Simulation summary

Compound  Space group  System  Functional  Result
ThAu2Al2  P4/nmm  +1.5% biaxial strain parallel to (110), zero out-of-plane strain  DFT-r2SCAN  density of states within about 0.2 eV of the Fermi energy 0.372 states/eV per atom; E_strain 7.753 meV atom⁻¹; mean in-plane normal stress in the tension-positive convention 3.969 GPa
Nb3Sb  Pm-3n  +2% biaxial strain in the (111) plane  r²SCAN+rVV10  density of states within about 0.2 eV of the Fermi energy 0.516 states/eV per atom
face-centered cubic Au  -  (001) plane strained biaxially by -0.8%  revPBE  density of states within about 0.2 eV of the Fermi energy 0.285 states/eV per atom; mean Fermi velocity ⟨vF⟩ 13.63 10⁵ m/s; E_strain 0.308 meV atom⁻¹; mean in-plane normal stress in the tension-positive convention -0.567 GPa
SnTa4C3Ge2  P3m1  -  DFT-r2SCAN  density of states within about 0.2 eV of the Fermi energy 0.452 states/eV per atom
trigonal BaSi2  P-3m1  at 2 GPa  DFT-PBEsol  density of states within about 0.2 eV of the Fermi energy 0.379 states/eV per atom
γ′-NbCo3  -  at 7.5 gigapascals  DFT-PBEsol  density of states within about 0.2 eV of the Fermi energy 0.890 states/eV per atom; mean Fermi velocity ⟨vF⟩ 2.827 10⁵ m/s; G_Hill 162.1 GPa; modulus of elasticity (Hill average) 412.1 GPa; stiffness matrix element C11 456.1 GPa; stiffness matrix element C12 221.6 GPa
TiAl  R-3m  -  DFT-PBEsol  density of states within about 0.2 eV of the Fermi energy 1.092 states/eV per atom
K2TaNbS6  P4/m  at 6 gigapascals  AM05  density of states within about 0.2 eV of the Fermi energy 0.253 states/eV per atom